First-principles data

- monoclinic Ag₂Te₃S [No. 9]: r2SCAN+rVV10 shifted to the HSE06 gap calculated optical absorption onset relative to E_g 0.40 eV, lowest photon energy with direct absorption coefficient α_dir ≥ 10 μm⁻¹ 1.05 eV, α at 589 nm (direct transitions only) 78 per μm, ideal PCE at 0.5 μm absorber thickness (direct transitions only) 8.1 %
- tetragonal InEuN [No. 129]: r2SCAN ρ × λ (worst axis) 43.0 ×10⁻¹⁶ Ω m², degree of spin polarization of the current -59 %